Compound & Space group & Case & Theory & Remark & Result \\
\hline
gaseous WCl3Br⁻ & - & quartet, anion of: bromotrichlorotungsten & PBE0-D3(BJ)//ωB97X-D3(BJ) & the doublet is spin-contaminated, so the true gap may differ much & electronic energy of the doublet relative to the quartet 0.35 eV \\
Ta2N & P-3m1 & randomly placed C atoms on N sites, 6.1 per 100 lattice sites, or 18% of the N sites, atoms at rest, averaged over directions & LDA + Kubo-Greenwood on PBEsol geometries & not checked against measurements; the extrapolation to zero broadening is over 20% unsure; may be somewhat high, as the method gives the perfect crystal a resistivity too & residual resistivity 4.0 μΩ cm; residual resistivity per defect concentration 0.66 μΩ cm per % of sites \\
one extra H2O molecule (intact or dissociated into two OH groups) in low-density a-InGaZnO4 (5.24 g/cm³) & - & at a site beside a void where it rests at charge 0 as two hydroxyls, with O bonded to Zn at 2.04 Å, In at 2.21 Å, Zn at 2.27 Å, and O bonded to Zn at 1.98 Å, In at 2.15 Å & DD-PBE0 & a learned potential made the glass; not checked against measurements, and a related check on crystals missed; one site in one model & energy as two hydroxyls less that as the whole molecule -0.52 eV \\
organosilicate glass (SiCOH) with CH2 as a quarter of its bridges (modelled as Si32C16O48H32) & - & reaction Si-C + H2 → Si-H + H-C of one molecule with one Si-C bond, at one 1.86 Å bond picked as typical, with the attacked Si bonded to 2 O and 2 C, and the leaving C to 2 H and 2 Si at angles of 107°, 110° and 115° to the bond, before the molecule comes & r²SCAN+rVV10 & the glass is a bond-switching model & Bader charge of the attacked Si 3.04 e; Bader charge of the leaving C -1.40 e \\
pristine AlN(10-10) after adsorption of 6.5 HBr/nm² & - & reaction HBr(g) → HBr(surface, split or whole), 0.93 nm² cell & r²SCAN+rVV10 & not checked against measurements & mean reaction energy (from zero up to this coverage) -3.07 eV; mean reaction energy (from 4.3 per nm² up to this coverage) -2.02 eV \\
amorphous SiO2 with a surface OH density of 4.1 nm⁻² & - & O atom (in CO2; bonded to C) of reacted CO2 (inserted into a surface Si-O bond), coverage 0.69 per nm² & r²SCAN+rVV10 & one small patch, and a learned potential made the glass; the surface is metastable, as it has a lower form; other products may be lower & bond length O-C 1.20 Å; height above the adsorbate-free surface's top heavy atom -0.9 Å \\
bare Mo(110) & - & bis(tert-butylimido)bis(dimethylamido)molybdenum adsorbed on a full inhibitor layer of bis(dimethylamino)dimethylsilane (bound by SiMe2(NMe2)2 → SiC6H17N2* + ½ H2; 2.0 per nm²), 1.54 nm² cell & transition-state theory on optB88-vdW//r²SCAN+rVV10 & not checked against measurements; with estimated vibrations & log10 of the rate constant of molecular desorption in s⁻¹ (150 °C) 8.9; log10 of the rate constant of molecular desorption in s⁻¹ (250 °C) 11.0; log10 of the rate constant of molecular desorption in s⁻¹ (350 °C) 12.4 \\
SiH4 on fluorinated r-GeO2(110) with terminal and bridging F densities of 5.6 and 5.6 nm⁻² & - & coverage 0.93 per nm², intact & rev-vdW-DF2//r²SCAN+rVV10 & not checked against measurements; depends on the slab's thickness & adsorption energy (negative if bound) -0.17 eV \\
monoclinic P21/c ZrO2 with 6.25% cation-site Be doping and 3.12% of O sites vacant for charge compensation & - & stress-free, one quasi-random Zr30Be2O62 cell & r²SCAN+rVV10 & not checked against measurements & mean optical permittivity 4.69 \\
gaseous Pt(CO)2(PF3) & - & name: dicarbonyl(trifluorophosphine)platinum & PBE0-D3(BJ)//ωB97X-D3(BJ) & not checked against measurements & vertical ionization energy 9.31 eV; adiabatic ionization energy 8.36 eV; vertical electron affinity 1.27 eV; adiabatic electron affinity 1.57 eV; anion vertical detachment energy 1.73 eV \\
the gas-phase dissociative electron attachment e⁻ + WSCl3 → WCl3⁻ + S & - & - & r²SCAN-D4//ωB97X-D3(BJ) & not checked against measurements & thermochemical threshold energy at 0 K 3.44 eV \\
gaseous c-Si6H12 & - & name: cyclohexasilane & ωB97M-V//ωB97X-D3(BJ) & - & Si 3p share of the orbital emptied by vertical ionization 89 %; H 1s share of the orbital emptied by vertical ionization 5 %; share of the orbital emptied by vertical ionization that lies outside the free atoms' occupied shells 5 %; root-mean-square radius of the orbital emptied by vertical ionization 2.4 Å \\